Computed values

With r²SCAN+rVV10, we obtain for a P dopant on a Te site (P_Te) (site 2 of 2) in Zn5STe4 (Cm) (1 in 12) (remark: doubtful) a substitutional energy of 1.11 eV.

With GGA-PBEsol, we obtain for Cd substituting for Bi in PdSn6Bi2 (P31m) (1 in 6) a substitutional energy of -0.01 eV.

With GGA-PBEsol, we obtain for a Hf dopant on a Ti site (Hf_Ti) in L12 Ir3Ti (Pm-3m) (1 in 8) a substitutional energy of -0.06 eV.

With GGA-PBEsol, we obtain for a Cd dopant on a Ga site (Cd_Ga) in GaPd2Mg (P4/mmm) (1 in 8) a substitutional energy of 0.42 eV.

With GGA-PBEsol, we obtain for a Hf dopant on a Zr site (Hf_Zr) in AgCoZr4 (P4/mcc) (1 in 16) a substitutional energy of 0.04 eV.

Calculations on Bi substituting for Sb in Ca2ScSbO6 (P21/c) (1 in 4) with SevenNet-l3i5 (machine-learned potential) yield a substitutional energy of 2.77 eV.

Calculations on a Zn dopant on an Al site (Zn_Al) (site 3 of 3) in Al5Ag4Ca2 (Fmmm) (1 in 15) with r²SCAN+rVV10 yield a substitutional energy of 0.01 eV.

With PET-MAD-S 1.6 (machine-learned potential), we obtain for Bi substituting for Sn (5-fold site) in LaNiAuSn2 (Cmme) (1 in 12) a substitutional energy of 0.40 eV.